Computed values

1. zinc blende gallium phosphide, point defect O_P, charge state +1: DFT (PBEsol) (remark: rough, as an atom is too loosely held to be harmonic) O–Ga bond-stretching force constant (3 nearest Ga neighbours) 3.6 eV/Å², k_stretch(O–Ga) for the 4th nearest Ga -1.2 eV/Å²